| formula | case | functional | S 3p character of the excess-electron orbital in the rearranged anion [%] | O 2p character of the excess-electron orbital in the rearranged anion [%] | root-mean-square radius of the orbital occupied by the excess electron in the rearranged anion [Å] |
|---|---|---|---|---|---|
| gaseous S(OH)(OEt) | name: ethoxo(hydroxo)sulfur | ωB97M-V//ωB97X-D3(BJ) | 63 | 33 | 1.6 |